Calculated properties

PBEsol on HSE06 geometries run on baddeleyite-type hafnium(IV) oxide, W-on-Hf substitution paired with a Ca-on-Hf substitution, charge +1, spin 1/2, about C1 symmetry (remark: this charge is never the stable one) finished: net spin on all the Ca atoms = 0.00 electrons, net spin on all the Hf atoms = -0.04 electrons, net spin on all the O atoms = 1.04 electrons, net spin on all the W atoms = 0.00 electrons
hybrid DFT (HSE06) run on tetragonal rutile tin(IV) oxide, Ca-on-Sn substitution, charge -1, spin 1/2, about Cs symmetry finished: net spin on all the Ca atoms = 0.00 electrons, net spin on all the O atoms = 1.02 electrons, net spin on all the Sn atoms = -0.01 electrons
hybrid DFT (HSE06) run on wurtzite gallium mononitride, In-on-Ga substitution paired with a Ca-on-Ga substitution, charge 0, spin 1/2, about C1 symmetry finished: net spin on all the Ca atoms = 0.04 electrons, net spin on all the Ga atoms = -0.02 electrons, net spin on all the In atoms = 0.00 electrons, net spin on all the N atoms = 0.98 electrons
hybrid DFT (HSE06) run on cubic Y2O3 (space group Ia-3), Ca on Y's site next to Hf on Y's site, charge -1, spin 1/2, on the Y site with 6 O at a mean 2.28 Å and the Y site with 6 O at a mean 2.28 Å, about C1 symmetry finished: net spin on all the Ca atoms = 0.00 electrons, net spin on all the Hf atoms = 0.00 electrons, net spin on all the O atoms = 0.39 electrons, net spin on all the Y atoms = 0.61 electrons